DFT results

[AM05] InGa₄AlSb₆ (P3m1), -4.5% uniaxial strain along [11-20]: volume per atom = 29.2 A^3/atom
[LDA] HfCo₂Cu (P4/mmm): volume per atom = 12.1 A^3/atom